First-principles data

Compound, System, Theory, Remark, Initial-state O 1s core-level binding energy shift relative to the O average in the defect-free film [eV], "O 1s binding energy shift without final-state effects, relative to the same atom in the absence of the defect [eV]"
a-InGaZnO4 (cooling rate 270 K/ps), "O atom (bonded to 3 In and 1 Zn; 3.60 Å from the defect) at an O vacancy holding one H (charge +1; as H on metal; the missing O was bonded to 2 In and 2 Zn; nearest metals Zn at 1.7 Å, Zn at 2.0 Å, In at 2.1 Å, In at 3.0 Å and In at 3.5 Å)", r2SCAN meta-GGA, "not checked against measurements; a learned potential made the glass; without the cell's charged background, about 0.2 eV higher per unit of positive charge; with the core hole its sign may differ", 0.52, -0.13